Computed values

LDA gives SnSi4Ge2C (Cm) (remark: without LO-TO splitting) a highest zone-center phonon frequency of 730 cm-1.
vdW-DF2 predicts that HgPb3S2Se2 (Pmm2, orthorhombic) has a formation energy of -0.49 eV/atom.
SevenNet-l3i5+D3(BJ) (machine-learned potential) gives LaLuCu2O4 (P-3m1, trigonal) a volume of 16.1 Å³/atom.
r²SCAN gives Y2ZnGa3Al4 (P-4m2, tetragonal) a density of 4.933 g/cm³, a mean distance to the nearest neighbour of 2.640 Å, a lattice constant a of 4.160 Å, a lattice constant c of 10.90 Å and a mean distance from the Y site to its 16 nearest neighbours of 3.306 Å.
SevenNet-0 (machine-learned potential) predicts that Nb3VZn2C2 (P3m1, trigonal) has a lowest optical phonon at the zone centre (negative if imaginary) of 53.50 cm⁻¹.
PET-OMat-S (machine-learned potential) gives K2NaLiS2 (P-4m2) (remark: without LO-TO splitting) a highest zone-center phonon frequency of 299 cm-1.
PET-OMAD-S (machine-learned potential) predicts that RbScS2 (R-3m, rhombohedral) (remark: without LO-TO splitting) has a highest zone-center phonon frequency of 329 cm-1.
rVV10 gives ScHAt2 (P6_3/mmc, hexagonal) a lowest optical phonon at the zone centre (negative if imaginary) of 12.61 cm⁻¹.
SevenNet-0 (machine-learned potential) gives TiOsCoGa (F-43m, cubic) a formation energy of -0.48 eV/atom.
SevenNet-0 (machine-learned potential) predicts that Sn3Si5 (I-42m, tetragonal) has a formation energy of 0.14 eV/atom.
PET-OMAD-S (machine-learned potential) predicts that Au2AgCu (Cmmm, orthorhombic) has a formation energy of -0.02 eV/atom.
PET-OMat-S (machine-learned potential) predicts that Hf3ZrSn2 (P-4m2, tetragonal) (under biaxial strain of -1% in the (001) plane) (remark: without LO-TO splitting) has a highest zone-center phonon frequency of 219 cm-1.